rigid-ion Morse (force field) predicts that SiGe3O8 (space group P1) has a volume of 19.6 A^3/atom.